PBEsol gives B2NP (Pmn21) an E_form of -0.41 eV per atom.
LDA gives KGaGeS4 (I-4) an E_form of -0.85 eV per atom.